With DFT-HSE06, we obtain for La4Al2O (I4/mmm) (on the lattice of La4Ga2O) a calculated VBM–CBM gap of 0.00 eV.
Calculations on CoAg6Cu5 (Immm, #71) (using the CoPt6Cu5 cell parameters) with DFT-r2SCAN yield a mean NN distance of 2.633 Å and an avg. NN distance at the Ag site (12 neighbors) of 2.676 Å.